Simulation summary

When Ni33 Ta8 Te8 (space group P4mm, #99) is calculated with DFT (r2SCAN), the average surface energy of the equilibrium crystal shape is 0.41 J m⁻², the fraction of the Wulff shape covered by the predominant {hkl} family is 84 %, the flatness of the equilibrium crystal habit is 9.02, the elongation of the crystal's equilibrium form is 1 and the sphericity of the Wulff shape is 0.46.